Simulation summary

Formula; Space group; System; Functional; Remark; Mean electron mass [electron masses]
Cd4MgSe5; I-4; -; DFT (r2SCAN); -; 0.13
In5P3As2; C2; -; SG4; doubtful: the gap is so narrow that the bands may be inverted; 0.02
AgAlGeS4; I-4; +2% uniaxial strain along [001], other dimensions held; DFT (r2SCAN); doubtful; 0.39
Cs3RbO2; P-4m2; -; optB88-vdW; -; 0.34